Calculated properties

Compound, Space group, Theory, Remark, CuNiO₂–CuAlO₂ mixing energy (R3̄m endmembers as reference) [meV atom⁻¹], Voigt-Reuss-Hill Poisson ratio ν_VRH, Longitudinal sound speed in the polycrystalline material [km s⁻¹], Polycrystalline transverse sound velocity [km s⁻¹], θD from the mean sound velocity [K]
Cu₃AlNi₂O₆, No. 12, PBEsol, doubtful: it relaxed to a cell whose proportions differ from the given one's by over 8%, 2.975, 0.369, 6.463, 2.946, 458.5